Computed values

solid GeH4, molecular crystal, space group P212121, 4 formula units per primitive cell | r2SCAN+rVV10//rev-vdW-DF2 (remark: the same calculation in rev-vdW-DF2 missed its lab check on differences between like compounds; melting and decomposition are ignored) | log10 of the vapor pressure in Pa (-175 °C) 1.9 | log10 of the vapor pressure in Pa (-125 °C) 5.1 | log10 of the vapor pressure in Pa (25 °C) 8.0 | sublimation temperature at a vapor pressure of 1 Torr 100 K
solid Cu(C11H19O2)(C8H18Si2) (C11H19O2 has SMILES CC(C)CC(=O)C=C([O-])C(C)(C)C, C8H18Si2 has SMILES C[Si](C)(C)C#C[Si](C)(C)C), molecular crystal, space group P21/c, 4 formula units per primitive cell | rev-vdW-DF2 (remark: this method missed its lab check on differences between like compounds; melting and decomposition are ignored; this method overstates metal-organics' vapor pressures, on average over tenfold; a very soft mode may overstate the entropy and pressure; this functional's sublimation energies depend on the pseudopotentials) | log10 of the vapor pressure in Pa (25 °C) -3.8 | log10 of the vapor pressure in Pa (75 °C) -0.3 | log10 of the vapor pressure in Pa (125 °C) 2.3 | log10 of the vapor pressure in Pa (175 °C) 4.4 | sublimation temperature at a vapor pressure of 1 Torr 394 K
Cr(CO)6 (solid), molecular crystal, space group Pnma, 4 formula units per primitive cell | rev-vdW-DF2 (remark: this method missed its lab check on differences between like compounds; melting and decomposition are ignored; this method overstates metal-organics' vapor pressures, on average over tenfold; this functional's sublimation energies depend on the pseudopotentials) | log10 of the vapor pressure in Pa (-50 °C) -0.6 | log10 of the vapor pressure in Pa (0 °C) 2.3 | log10 of the vapor pressure in Pa (25 °C) 3.3 | log10 of the vapor pressure in Pa (50 °C) 4.2 | sublimation temperature at a vapor pressure of 1 Torr 270 K
solid Fe(C7H7O)2 (C7H7O has SMILES CC([O-])=C1C=CC=C1), molecular crystal, space group P21/c, 4 formula units per primitive cell | r2SCAN-D4//rev-vdW-DF2 (remark: the same calculation in rev-vdW-DF2 missed its lab check on differences between like compounds; melting and decomposition are ignored; this method overstates metal-organics' vapor pressures, on average over tenfold) | log10 of the vapor pressure in Pa (25 °C) -3.3 | log10 of the vapor pressure in Pa (125 °C) 1.8 | log10 of the vapor pressure in Pa (175 °C) 3.5 | log10 of the vapor pressure in Pa (225 °C) 4.8 | sublimation temperature at a vapor pressure of 1 Torr 407 K
solid Al2(NHtBu)2Cl4, molecular crystal, space group P21/c, 2 formula units per primitive cell, hypothetical packing copied from the Ga analogue | rev-vdW-DF2 (remark: this method missed its lab check on differences between like compounds; melting and decomposition are ignored; this method overstates metal-organics' vapor pressures, on average over tenfold; a very soft mode may overstate the entropy and pressure; this functional's sublimation energies depend on the pseudopotentials) | log10 of the vapor pressure in Pa (25 °C) -3.7 | log10 of the vapor pressure in Pa (100 °C) 0.4 | log10 of the vapor pressure in Pa (150 °C) 2.3 | log10 of the vapor pressure in Pa (200 °C) 3.8 | sublimation temperature at a vapor pressure of 1 Torr 418 K
solid C12H27B (SMILES CC(C)(C)B(C(C)(C)C)C(C)(C)C), molecular crystal, space group P63 | r2SCAN-D4//rev-vdW-DF2 (remark: the same calculation in rev-vdW-DF2 missed its lab check on differences between like compounds; melting and decomposition are ignored) | log10 of the vapor pressure in Pa (0 °C) 2.3 | log10 of the vapor pressure in Pa (25 °C) 3.3 | log10 of the vapor pressure in Pa (50 °C) 4.2 | log10 of the vapor pressure in Pa (100 °C) 5.5 | sublimation temperature at a vapor pressure of 1 Torr 270 K
solid In2(C6H12NO)2(Me)4 (C6H12NO has SMILES CC([O-])=NC(C)(C)C), molecular crystal, space group P-1, hypothetical packing copied from the Al analogue | rev-vdW-DF2 (remark: this method missed its lab check on differences between like compounds; melting and decomposition are ignored; this method overstates metal-organics' vapor pressures, on average over tenfold; this functional's sublimation energies depend on the pseudopotentials) | log10 of the vapor pressure in Pa (25 °C) -0.3 | log10 of the vapor pressure in Pa (75 °C) 2.1 | log10 of the vapor pressure in Pa (125 °C) 3.9 | sublimation temperature at a vapor pressure of 1 Torr 348 K
solid Ni(C7H14NS2)2 (C7H14NS2 has SMILES CCCCN(CC)C(=S)[S-]), molecular crystal, space group P21/c, 2 formula units per primitive cell | r2SCAN-D4//rev-vdW-DF2 (remark: the same calculation in rev-vdW-DF2 missed its lab check on differences between like compounds; melting and decomposition are ignored; this method overstates metal-organics' vapor pressures, on average over tenfold; a very soft mode may overstate the entropy and pressure) | log10 of the vapor pressure in Pa (25 °C) -9.2 | log10 of the vapor pressure in Pa (200 °C) 1.9 | log10 of the vapor pressure in Pa (250 °C) 3.7 | log10 of the vapor pressure in Pa (300 °C) 5.2 | sublimation temperature at a vapor pressure of 1 Torr 479 K